Computed values

RuPt14Pd in P4/mmm, no. 123, neutral palladium on the platinum site (PdPt) (site 5 of 5), 32-atom supercell by HSE06 -> density of electronic states g(E) within roughly 0.4 eV on either side of the Fermi level 1.099 states/eV per atom
Mg5YPt in Cmcm, no. 63, copper substitutional on platinum (CuPt), on 1 of 6 sublattice sites by r2SCAN -> density of electronic states g(E) within roughly 0.4 eV on either side of the Fermi level 0.454 states/eV per atom
Sc4O in C2/c, no. 15, molybdenum substitutional on scandium (MoSc) (14-fold site), on 1 of 24 sublattice sites by PBEsol -> density of electronic states g(E) within roughly 0.4 eV on either side of the Fermi level 1.214 states/eV per atom, spin polarization ratio near the Fermi energy -3.53 %, cell spin magnetic moment 3.069 μB, largest atomic spin magnetic moment 0.112 μB
Mg3Y4Ir in P4/mmm, no. 123, neutral yttrium on the iridium site (YIr), 32-atom supercell by r2SCAN -> density of electronic states g(E) within roughly 0.4 eV on either side of the Fermi level 0.857 states/eV per atom
La2Pd3AuGa4 in P-4m2 by PBEsol -> density of electronic states g(E) within roughly 0.4 eV on either side of the Fermi level 0.656 states/eV per atom
Nb5B2P in I4/mcm, no. 140, selenium substitutional on phosphorus (SeP), with 12.5% selenium by HSE06 -> density of electronic states g(E) within roughly 0.4 eV on either side of the Fermi level 0.213 states/eV per atom
Ir2Zn2Ga in P4/mbm, no. 127, neutral iridium on the gallium site (IrGa), 30-atom supercell by LDA -> density of electronic states g(E) within roughly 0.4 eV on either side of the Fermi level 0.340 states/eV per atom
Sc4Rh7Ge6 in Im-3m, no. 229, bismuth substitutional on germanium (BiGe), with 16.7% bismuth by HSE12s -> density of electronic states g(E) within roughly 0.4 eV on either side of the Fermi level 0.299 states/eV per atom